{"compound": "GaRh2Sr2", "space_group": "No. 15", "system": "(1 1 -1) slab", "method": "RPA, on RPBE's structures", "adsorption energy of H in the RPA [eV]": -0.94}
{"compound": "Sc3Se4", "space_group": "No. 12", "method": "r2SCAN", "shear modulus [GPa]": 42, "Young's modulus [GPa]": 101}
{"compound": "Ga2MnTi", "space_group": "No. 139", "method": "r2SCAN", "bulk modulus [GPa]": 97}
{"compound": "Sn8Tl7NaP8S32", "space_group": "No. 1", "method": "HSEsol", "formation energy [eV per atom]": -0.46}
{"compound": "BiCd2O6As", "space_group": "No. 36", "method": "the study of doping limits (r²SCAN, against HSE06's band edges)", "p-type doping limit above the valence-band top [eV]": 1.28}
{"compound": "Ta5Ge3", "space_group": "I4/mcm", "method": "r2SCAN", "bulk modulus [GPa]": 215}
{"compound": "In(CH2N2)(CH3PO3N2)(CH5PO3N2)2(OH)·2H2O", "space_group": "P1", "method": "HSE06+D3", "net magnetic moment [μB per atom]": 0.00}
{"compound": "ZnCN2", "space_group": "No. 122", "system": "(1 1 0) slab", "method": "r²SCAN+rVV10", "ionization potential [eV]": 6.29}
{"compound": "Hf3Ba2O8", "space_group": "No. 12", "method": "r2SCAN", "net magnetic moment [μB per atom]": 0.00}
{"compound": "GaScO3", "space_group": "No. 185", "method": "r2SCAN", "formation energy [eV per atom]": -2.97}
{"compound": "Nd3TaO7", "space_group": "C2221", "method": "HSE06", "remark": "4f levels left out", "calculated band gap [eV]": 5.13}
{"compound": "Ti2Ge3", "space_group": "No. 64", "method": "r2SCAN", "volume [Å³ per atom]": 16.8}
{"compound": "NbTiN2", "space_group": "No. 123", "method": "RPA on RPBE's orbitals, for r²SCAN+rVV10's lowest face", "surface energy by the RPA [J/m²]": 1.62}
{"compound": "GeTe3", "space_group": "Pmm2", "system": "(021) surface", "method": "r²SCAN+rVV10", "surface energy [J/m²]": 0.22}
{"compound": "TaZrN", "space_group": "No. 129", "system": "(0 0 1) slab", "method": "r2SCAN", "work function [eV]": 1.98}
{"compound": "Ba2P2S6", "space_group": "No. 14", "method": "r2SCAN", "formation energy [eV per atom]": -1.39}
{"compound": "ordered Cd0.25Zn0.75Se", "space_group": "No. 121", "system": "(0 0 1) slab", "method": "r2SCAN", "surface energy [J/m²]": 0.53}
{"compound": "Ni4CoY", "space_group": "No. 187", "method": "r2SCAN", "remark": "the magnetic order is undecided", "largest atomic moment [μB]": 1.74, "magnetisation [T]": 0.46, "size of the spin polarisation at Fermi level [%]": 67, "lead of parallel spins over the best other order [meV per magnetic atom]": 0.0}
{"compound": "Ga2Mg3Se6", "space_group": "No. 5", "method": "r²SCAN+rVV10", "shear modulus [GPa]": 18, "Young's modulus [GPa]": 48}
{"compound": "Ga4GeSb2Se", "space_group": "I-42m", "method": "r2SCAN", "shear modulus [GPa]": 34, "Young's modulus [GPa]": 85}
{"compound": "Ti2HfC3", "space_group": "No. 71", "system": "B at an interstitial site (B(i))", "method": "r2SCAN", "binding energy of one added B atom [eV]": -1.65, "volume that one added B atom takes up [Å³]": 6.3, "change of the cell's net moment with one B atom added [μB]": 0.00}
{"compound": "GaTcGe", "space_group": "No. 139", "method": "HSE06", "calculated band gap [eV]": 0.00}
{"compound": "TaReSi", "space_group": "P-62m", "system": "(11-21) surface", "method": "r²SCAN+rVV10", "surface energy [J/m²]": 2.40}
{"compound": "SnPb3Te4", "space_group": "No. 166", "method": "r²SCAN+rVV10", "net magnetic moment [μB per atom]": 0.00}
{"compound": "HgAg26F27", "space_group": "No. 225", "system": "(1 1 0) slab", "method": "r2SCAN", "surface energy [J/m²]": 0.49}
{"compound": "CaAl2Si2-type Mg2BaAs2", "method": "an optimally tuned hybrid (PBE-based)", "tuned share of exact exchange at short range [%]": 30.4, "spread of the Wannier function that it's tuned on [Å²]": 3.49}
{"compound": "Rb2Al2Sb2O7", "space_group": "P-3m1", "method": "r²SCAN+rVV10", "volume [Å³ per atom]": 17.7}
{"compound": "TbLiS2", "space_group": "No. 166", "method": "r2SCAN", "volume [Å³ per atom]": 20.6}
{"compound": "ZnCuF5", "space_group": "No. 14", "method": "r2SCAN", "density [g/cm³]": 4.61, "energy above competing phases [meV/atom]": 42, "cohesive energy [eV/atom]": 3.41}
{"compound": "Al2ZnO4 spinel", "method": "HSE06", "calculated least direct gap [eV]": 6.04}
{"compound": "Ti3Hf2Si4", "space_group": "No. 14", "system": "(1 0 0) slab", "method": "RPBE", "adsorption energy of O by RPBE [eV]": -1.621}
{"compound": "Ga2Cu2Te3Se", "space_group": "No. 5", "method": "the study of doping limits (r²SCAN+rVV10, against HSE06's band edges)", "n-type doping limit below the conduction-band bottom [eV]": 0.693, "p-type doping limit above the valence-band top [eV]": -0.35}